* β-W-type InNb₃, Mn substituting for In (MnIn), site fraction 1/8: r²SCAN density of states N(E) averaged over approximately EF ± 0.4 eV 1.127 states/eV per atom
* NiFe₂B₂ (space group Immm, No. 71): MACE-MPA-0 (machine-learned potential) volume 8.7 Å^3/atom